Formula	Case	Theory	Remark	Result
α-cristobalite SiO2(101) with 4.9 single silanols per nm²	surface O atom (bonded to H and Si, and to Hf of the adsorbate; level with the adsorbate-free surface's top heavy atom) beside the adsorbed product of the step O-HfI3* + NH3 → O-HfI2(NH2)* + HI (earlier: HfI4 binds at O-H and loses I as HI), coverage 0.61 per nm²	HSE06 ΔSCF on r2SCAN+rVV10 geometries	its lab check passed, but had no case like this; the product may have lower forms	O 1s core-electron binding energy (CEBE) from the adsorbate-free substrate's vacuum level on a scale anchored to one measured line 539.42 eV; binding energy offset of the oxygen 1s photoemission peak from the substrate's own peak 1.47 eV
hydroxylated (0001) surface of α-Al2O3 with a bridging OH density of 15.3 nm⁻²	surface O atom (bonded to 2 Al, and to Mo of the adsorbate; 0.1 Å below the adsorbate-free surface's top heavy atom; one of 2 alike) beside the adsorbed product of the step O-H* + O-MoF5* → (O)2MoF4* + HF (earlier: MoF6 binds at O-H and loses F as HF), surface coverage 0.73 nm⁻²	r2SCAN ΔSCF on r2SCAN+rVV10 geometries	its lab check passed, but had no case like this; the product may have lower forms	O 1s core-electron binding energy (CEBE) from the adsorbate-free substrate's vacuum level on a scale anchored to one measured line 534.70 eV; binding energy offset of the oxygen 1s photoemission peak from the substrate's own peak 0.46 eV; O 1s initial-state shift vs. the substrate line 1.06 eV; final-state relaxation term in BE(O 1s) − BE(substrate O 1s) -0.60 eV
surface-hydroxylated m-HfO2(-111) (2.3 OH_t and 2.3 OH_br per nm²)	surface O atom (bonded to Hf, and to Si of the adsorbate; 0.1 Å above the adsorbate-free surface's top heavy atom) beside reacted Si(nPr)Cl3 (split into C3H7Cl2Si (on Hf and O) and Cl (on Hf)), surface coverage 0.76 nm⁻²	r2SCAN ΔSCF on r2SCAN+rVV10 geometries	its lab check passed, but had no case like this; other products may be lower	O 1s core-electron binding energy (CEBE) from the adsorbate-free substrate's vacuum level on a scale anchored to one measured line 535.90 eV; binding energy offset of the oxygen 1s photoemission peak from the substrate's own peak 0.70 eV; O 1s initial-state shift vs. the substrate line 0.00 eV; final-state relaxation term in BE(O 1s) − BE(substrate O 1s) 0.70 eV